DFT results

compound  symmetry  case  method  result
BaSrTi2O6  Pm  pressure: 2 GPa  DFT-PBE  longest distance from Ba to its first shell of neighbours 2.977 Å; change in volume -1.780 %
BaNi2As2  C2/m  under biaxial strain of -1.2% in the (001) plane  DFT-PBEsol  longest distance from Ba to its first shell of neighbours 4.177 Å; strain normal to the (001) plane 0.952 %
Ba4Ti3O10  Cmce  -1.2% [010] uniaxial strain  DFT-PBEsol  longest distance from Ba to its first shell of neighbours 2.843 Å; mean transverse strain 0.247 %
BaCa3O4  C2/m  -0.75% biaxial strain in the (010) plane  DFT-PBEsol  longest distance from Ba to its first shell of neighbours 2.637 Å; strain normal to the (010) plane 0.495 %
BaTiO3  Amm2  -0.8% uniaxial strain along [100]  DFT-PBE  longest distance from Ba to its first shell of neighbours 3.097 Å; mean transverse strain 0.426 %
orthorhombic Ba2SiO4  Pnma  +0.75% biaxial strain in the (010) plane  DFT-PBEsol  longest distance from Ba to its first shell of neighbours 2.867 Å; strain normal to the (010) plane -0.582 %
BaSrHfTiO6  Cm  -2% [001] uniaxial strain  DFT (r2SCAN)  longest distance from Ba to its first shell of neighbours 2.877 Å; mean transverse strain 0.520 %
BaCaMg4As4  P2/m  under biaxial strain of -2.4% in the (001) plane  DFT-PBEsol  longest distance from Ba to its first shell of neighbours 3.195 Å; strain normal to the (001) plane 1.497 %
BaTeF6  Fdd2  -2% [010] uniaxial strain  DFT (r2SCAN)  longest distance from Ba to its first shell of neighbours 3.157 Å; mean transverse strain 0.541 %
Ba2SmCu3O7  Pmmm  -  DFT-PBEsol  longest distance from Ba to its first shell of neighbours 2.965 Å
Ba2TiSnO6  Pmm2  -  DFT-PBE  longest distance from Ba to its first shell of neighbours 2.983 Å
Ba4BiAs  Cmcm  under biaxial strain of +2.25% in the (100) plane  DFT-PBE  longest distance from Ba to its first shell of neighbours 4.443 Å; strain normal to the (100) plane -1.097 %